{"formula": "SrLi4N2", "sg": "Pmmm, No. 47", "xc": "r2SCAN", "⁷Li nuclear quadrupole resonance frequency [MHz]": 0.392, "lithium-7 quadrupolar coupling [MHz]": 0.784}
{"formula": "AuLi3O", "sg": "Pm-3m, No. 221", "xc": "r2SCAN", "⁷Li nuclear quadrupole resonance frequency [MHz]": 0.246, "lithium-7 quadrupolar coupling [MHz]": 0.491}
{"formula": "Li4NH", "sg": "I4_1/a, No. 88", "xc": "r2SCAN", "⁷Li nuclear quadrupole resonance frequency [MHz]": 0.216, "lithium-7 quadrupolar coupling [MHz]": 0.388}
{"formula": "tetragonal LiNH2", "xc": "r2SCAN", "⁷Li nuclear quadrupole resonance frequency [MHz]": 0.068, "lithium-7 quadrupolar coupling [MHz]": 0.136}
{"formula": "Li4MgN2", "sg": "I41/amd", "xc": "r2SCAN", "⁷Li nuclear quadrupole resonance frequency [MHz]": 0.379, "lithium-7 quadrupolar coupling [MHz]": 0.758}
{"formula": "Au2Li7N3", "sg": "R-3m, No. 166", "xc": "r2SCAN", "⁷Li nuclear quadrupole resonance frequency [MHz]": 0.262, "lithium-7 quadrupolar coupling [MHz]": 0.524}
{"formula": "Mg3Li2Si2", "sg": "R3m, No. 160", "xc": "r2SCAN", "⁷Li nuclear quadrupole resonance frequency [MHz]": 0.039, "lithium-7 quadrupolar coupling [MHz]": 0.079}
{"formula": "BeLiN", "sg": "P2_1/c, No. 14", "xc": "r2SCAN", "⁷Li nuclear quadrupole resonance frequency [MHz]": 0.071, "lithium-7 quadrupolar coupling [MHz]": 0.139}